Calculated properties

Task: estimate the PBEsol result for CsGaBr<sub>6</sub> (P1) (remark: without LO-TO splitting).
Answer: top zone-centre optical mode 280 cm-1

Task: estimate the Stillinger-Weber (force field) result for ordered ZnSe<sub>0.125</sub>S<sub>0.375</sub>Te<sub>0.5</sub> (C2).
Answer: cell volume per atom 24.5 Å3/atom